[DFT (r2SCAN)] substitutional Al at the Rh site of the Σ5 (310)[001] symmetric tilt grain boundary in CsCl-type RhAl, most favourable site, one antisite defect per 0.84 nm²: d_min(Al-Rh) at the antisite atom = 2.38 Å, nearest-neighbour Al-Al distance of the antisite atom = 2.67 Å, QTAIM charge of the Al antisite atom = 1.37 e, V_Voronoi of the Al antisite atom = 15.1 Å^3